First-principles data

r2SCAN meta-GGA gives tungsten at the (10-11)[1-210] symmetric tilt grain boundary in hcp ruthenium (most stable solute configuration, Γ = 1/0.66 atoms/nm²) a minimum W-Ru distance from the solute of 2.63 Å, a Bader partial charge of the W impurity atom of 0.89 e and a W solute Voronoi volume of 14.3 Å3.